{"compound": "Si3GeN4SeO", "space_group": "P1", "system": "+0.75% equibiaxial strain in (100)", "method": "DFT-r2SCAN", "longest distance from Se to its first shell of neighbours [Å]": 2.283, "strain normal to the (100) plane [%]": -0.266}
{"compound": "Sr2Cr3MnO8", "space_group": "P2_1", "method": "PBE+U", "largest spin moment on one atom [μB]": 4.540}
{"compound": "2H-PbI2", "method": "DFT (LDA)", "lowest optical phonon at the zone centre (negative if imaginary) [cm⁻¹]": 65.86}
{"compound": "ordered Cd0.5Zn0.5Se", "space_group": "R3m", "method": "DFT-PBE", "volume [Å³ per atom]": 26.7}